DFT results

formula & space group & case & method & remark & result \\
\hline
CGe$_{11}$ & C2 & neutral germanium vacancy (VGe) (site 3 of 6), calculated in a cell of 24 atoms & GFN1-xTB (tight binding) & - & calculated HOMO-LUMO gap 0.000 eV \\
Ag$_2$BiCl$_6$Li & R3 & neutral chlorine vacancy (VCl) (site 1 of 2), calculated in a cell of 30 atoms & DFT-LDA & - & calculated widest DOS gap near the Fermi level E$_F$ 1.024 eV; calculated HOMO-LUMO gap 0.120 eV \\
InMg$_2$N & R$\bar{3}$m & - & r²SCAN & - & length of lattice vector a 3.219 Å; lattice constant c 22.66 Å \\
Co$_2$IrW & Cmcm & - & HSE & - & calculated band gap E$_g$ 0.00 eV \\
Ga$_2$PoSe$_4$ & I4/m & (101) face, d$_{slab}$ = 9.7 Å & DFT-LDA & - & calculated minimum direct band gap 1.394 eV \\
TaNbCo5Ni & P4/mmm & Cu substituting for Co (next to 8 Co and 4 Nb), 1 in 20 & PET-OMat-S (machine-learned potential) & - & substitution energy 0.40 eV \\
Ba$_3$IrO$_6$ & - & slab cut parallel to the (010) plane, thickness ≈ 12 Å, indices referred to the ordered cell & HSE & not the ground state & ionization potential (IP) 4.84 eV \\
Bi$_2$La$_3$S & P$\bar{3}$m1 & sulfur-site carbon (CS), substitution level 1/4 & r²SCAN & - & substitution energy 5.04 eV \\
RuSc$_2$Zn$_4$ & P4/nmm & zinc-site cadmium (CdZn), substitution level 1/16 & r²SCAN & - & substitution energy 0.56 eV \\
SbTi$_3$ & Pm$\bar{3}$m & (111) face, d$_{slab}$ = 4.7 Å & DFT-LDA & doubtful: it includes the strain energy of another functional's geometry & surface energy γ 1.56 J m⁻² \\
Au$_3$Y & Pmmn & gold-site gallium (GaAu) (site 1 of 2), substitution level 1/24 & r²SCAN & - & density of states N(E) averaged over approximately E$_F$ ± 0.4 eV 0.344 states/eV per atom \\
Rh$_8$Sb$_2$Zr & Immm & (001) face, d$_{slab}$ = 12.1 Å & r2SCAN+SOC & doubtful: it includes the strain energy of another functional's geometry & surface energy γ 1.78 J m⁻² \\
SrAu8Ag3 & Cm & - & GGA-PBEsol & - & density of states N(E) averaged over approximately E$_F$ ± 0.4 eV 0.269 states/eV per atom; Voigt–Reuss–Hill shear modulus 31.79 GPa; E$_{VRH}$ 86.86 GPa; Voigt-Reuss-Hill Poisson ratio ν$_{VRH}$ 0.366 \\
P$_4$Zr$_7$ & P$\bar{1}$ & phosphorus-site sulfur (SP) (site 4 of 4), substitution level 1/16 & r²SCAN & - & length of lattice vector a 3.621 Å; unit-cell parameter b 8.126 Å; lattice constant c 14.81 Å; mean dopant-site bond length (CN = 8) 2.749 Å; relative change in volume per atom -0.184 % \\
CuHgInTe$_3$ & Cm & - & GGA-PBEsol & - & volume 31.1 Å3/atom \\
Hf$_{14}$Ir$_{19}$Pd$_2$Sc$_{14}$ & P1 & widely separated impurity pair & HSE03 & doubtful: it includes the strain energy of another functional's geometry & energy change ΔE on forming the pair from isolated defects -0.022 eV \\
Mn$_3$PtRh$_2$ & P$\bar{3}$m1 & (10$\bar{1}$0) face, d$_{slab}$ = 3.7 Å & vdW-DF2 & - & vacuum work function 4.32 eV \\
Cd$_2$MgS$_4$Zn & R3m & (11$\bar{2}$0) face, d$_{slab}$ = 4.0 Å & GAM & doubtful: it includes the strain energy of another functional's geometry & surface energy γ 0.34 J m⁻² \\
InGaNAs & Pmc21 & Si substituting for N, 1 in 8 & MACE-MPA-0+D3(BJ) (machine-learned potential) & - & substitution energy 1.54 eV \\
Tl2VF6 & Fm-3m & neutral Tl-on-V antisite, 36-atom cell & optB88-vdW & - & density of states N(E) averaged over approximately E$_F$ ± 0.4 eV 0.332 states/eV per atom; spin polarisation of the electronic states near the Fermi level 94.96 %; net magnetic moment of the simulation cell (spin only) 1.995 Bohr magnetons; maximum site-projected spin moment 0.624 Bohr magnetons \\
HfNTi$_2$ & Cmmm & - & HSE & - & calculated band gap E$_g$ 0.00 eV \\
Bi$_3$Sb$_5$Sc$_{10}$Te$_2$ & Amm2 & - & PET-OMat-S (machine-learned potential) & - & heat of formation -0.89 eV per atom \\
1T-PtS2 & P-3m1 & V substituting for Pt, 11.1% V & GAM & doubtful & net magnetic moment of the simulation cell (spin only) 1.066 Bohr magnetons \\
P$_2$RhRuSr & I$\bar{4}$m2 & strontium-site zirconium (ZrSr), substitution level 1/5 & GGA-PBEsol & - & density of states N(E) averaged over approximately E$_F$ ± 0.4 eV 0.440 states/eV per atom \\